1. BaMnTeO₆ (P312, trigonal): r²SCAN+U maximum integrated spin magnetization within an atomic sphere 2.63 μB
2. Rb₂PaUSe₄ (P2/m, monoclinic): r²SCAN+rVV10 maximum integrated spin magnetization within an atomic sphere 2.65 μB
3. Hf₃VRu₄ (P4/mmm, tetragonal): r²SCAN maximum integrated spin magnetization within an atomic sphere 1.08 μB
4. Ti₃NbMo (C2/m, monoclinic): r²SCAN maximum integrated spin magnetization within an atomic sphere 0.43 μB
5. Y₃Fe₄B₄C₃ (I4/mmm, tetragonal): r²SCAN maximum integrated spin magnetization within an atomic sphere 2.35 μB, altermagnetic stabilisation energy, min E_other − min EAM -339 meV per magnetic atom
6. Mg3NiPt12 (P4/mmm): r²SCAN maximum integrated spin magnetization within an atomic sphere 0.96 μB
7. Cu₂O(AsO₄) (Pnnm, orthorhombic): r²SCAN maximum integrated spin magnetization within an atomic sphere 0.70 μB, mean spin splitting ⟨ΔEs⟩ of the filled bands (topmost 1 eV) 0.016 eV, avg. spin splitting (CBM to CBM + 1 eV) 0.011 eV, largest transport spin polarization 12 %, altermagnetic stabilisation energy, min E_other − min EAM 3.4 meV per magnetic atom
8. Rb2SrPuO4 (P2/m): r²SCAN+U maximum integrated spin magnetization within an atomic sphere 3.55 μB
9. CrFe2CoP2 (Pmc21): r²SCAN maximum integrated spin magnetization within an atomic sphere 2.75 μB, altermagnetic stabilisation energy, min E_other − min EAM -18 meV per magnetic atom
10. AlV₂O₄ (I4₁/amd, tetragonal): r²SCAN+U maximum integrated spin magnetization within an atomic sphere 1.83 μB, mean spin splitting ⟨ΔEs⟩ of the filled bands (topmost 1 eV) 0.094 eV, avg. spin splitting (CBM to CBM + 1 eV) 0.32 eV, largest transport spin polarization 89 %, altermagnetic stabilisation energy, min E_other − min EAM 57 meV per magnetic atom
11. NiCo3Se4 (P-43m): r²SCAN maximum integrated spin magnetization within an atomic sphere 2.11 μB
12. Sr₃ScCrO₆ (R-3c, rhombohedral): r²SCAN+U maximum integrated spin magnetization within an atomic sphere 2.39 μB, mean spin splitting ⟨ΔEs⟩ of the filled bands (topmost 1 eV) 0.002 eV, avg. spin splitting (CBM to CBM + 1 eV) 0.015 eV, altermagnetic stabilisation energy, min E_other − min EAM 0.3 meV per magnetic atom
13. TcCl3 (R-3m): r²SCAN+rVV10 maximum integrated spin magnetization within an atomic sphere 0.87 μB
14. BaGd2Sc2O7 (P42/mnm): r²SCAN maximum integrated spin magnetization within an atomic sphere 6.82 μB, mean spin splitting ⟨ΔEs⟩ of the filled bands (topmost 1 eV) 0.007 eV, avg. spin splitting (CBM to CBM + 1 eV) 0.002 eV, altermagnetic stabilisation energy, min E_other − min EAM 0.0 meV per magnetic atom
15. Nb₂CoPt (P4/mmm, tetragonal): r²SCAN maximum integrated spin magnetization within an atomic sphere 1.43 μB
16. Ba₂Mn₃(SeO₃)₆ (P2₁/c, monoclinic): r²SCAN+U maximum integrated spin magnetization within an atomic sphere 4.28 μB, altermagnetic stabilisation energy, min E_other − min EAM -4.4 meV per magnetic atom
17. Ca₂CuIrO₆ (P-1, triclinic): r²SCAN+U maximum integrated spin magnetization within an atomic sphere 1.09 μB
18. Cu₅SbCl₁₂ (C2/m, monoclinic): r²SCAN+rVV10 maximum integrated spin magnetization within an atomic sphere 0.56 μB
19. Ti₆ZnBi₂ (P-62m, hexagonal): r²SCAN maximum integrated spin magnetization within an atomic sphere 0.29 μB
20. KMnBr₄ (P-1, triclinic): r²SCAN+U+rVV10 maximum integrated spin magnetization within an atomic sphere 3.99 μB
21. Tl2CoBr4 (P21/m): r²SCAN+U+rVV10 maximum integrated spin magnetization within an atomic sphere 2.58 μB
22. CoV2O6·2H2O (Pnma): r²SCAN+U maximum integrated spin magnetization within an atomic sphere 2.61 μB, altermagnetic stabilisation energy, min E_other − min EAM -0.5 meV per magnetic atom
23. Y4CoInGe4 (C2/m): r²SCAN maximum integrated spin magnetization within an atomic sphere 1.10 μB
24. Mg₄CrRh₅ (P4/mmm, tetragonal): r²SCAN maximum integrated spin magnetization within an atomic sphere 2.67 μB